Simulation summary

formula	symmetry	functional	remark	θ<sub>D</sub>^el [K]	measured
Ta2NbAsN2	Amm2	HSE12s	-	558.6	-
GaAlPAs	No. 160	PBEsol	-	403.6	-
AlIrF6	R-3	PBEsol	-	377.6	-
Ru<sub>3</sub>Pd<sub>3</sub>Ge<sub>2</sub>Si	No. 38	PBEsol	-	322.5	-
Hf2WIn	P4/mmm	HSE06	-	272.6	-
LiTlGeF6	P312	PBEsol	-	217.2	-
ScSbO<sub>3</sub>	No. 160	PBEsol	-	361.4	-
AuNiTe2	R-3m	PBEsol	-	171.3	-
Cs<sub>4</sub>BeAs<sub>2</sub>	No. 166	PBEsol	-	122.6	-
IrAgCu<sub>3</sub>	No. 8	HSE06	-	319.9	-
BaHfSb<sub>2</sub>O<sub>8</sub>	No. 12	PBEsol	-	269.1	-
KCuO	Cmcm	PBEsol	-	217.0	-
MgBe2Zn2Se5	R3m	PBEsol	-	298.9	-
rock-salt cesium iodide	-	PET-OMAD-S (machine-learned potential)	-	86.06	CsI (Pm-3m): Debye temperature 124 K (single crystal)
InGeSb2	R-3m	PBEsol	-	202.7	-
B3N2P	P3m1	PBEsol	-	1260	-
Na<sub>2</sub>MgSiSe<sub>4</sub>	No. 121	N12	-	225.0	-
Mg<sub>4</sub>ZnSe<sub>2</sub>Te<sub>3</sub>	No. 160	PBEsol	-	199.1	-
LiAgZnBr4	No. 82	SevenNet-l3i5 (machine-learned potential)	-	112.0	-
Al<sub>3</sub>BP<sub>3</sub>As	No. 25	PET-OMat-S (machine-learned potential)	-	539.7	-
Zn<sub>4</sub>In<sub>3</sub>HgAl<sub>4</sub>	No. 107	PBEsol	-	233.4	-
MgNa<sub>2</sub>SnS<sub>4</sub>	No. 82	PBEsol	doubtful: it relaxed to a cell whose proportions differ from the given one's by over 8%	194.3	-
WCu<sub>2</sub>In	No. 123	PBEsol	-	298.6	-
Mg<sub>2</sub>Cd<sub>3</sub>SeTe<sub>4</sub>	No. 160	PBEsol	-	170.9	-
SrCaLi<sub>2</sub>P<sub>2</sub>	No. 164	PBEsol	-	457.0	-
CsRbS	P42/mmc	GAM	-	113.3	-
LiGaSTe	No. 9	PBEsol	-	231.2	-
In<sub>6</sub>N<sub>2</sub>PAs<sub>3</sub>	No. 156	PBEsol	-	249.1	-
NaAlSe2	R-3m	BEEF-vdW	-	332.6	-
Ca<sub>2</sub>Ag<sub>2</sub>Al	No. 71	PBEsol	-	266.9	-
Cs<sub>2</sub>CdBr	No. 63	PET-MAD-S 1.6 (machine-learned potential)	-	103.0	-
LaBiO2Br2	P4mm	PBEsol	-	230.5	-